Simulation summary

compound, case, functional, remark, result
ferroelectric orthorhombic HfO2, Sc at the Hf position adjacent to Ti at the Hf position, r2SCAN, -, metastable transition level (-4/-5) above E_v 5.10 eV
monoclinic O2Zr, C at the O position adjacent to a H interstitial, r2SCAN, C_O–H_i(+5) may not be converged, metastable transition level (+6/+5) above E_v 0.79 eV; metastable transition level (+5/+4) above E_v 1.75 eV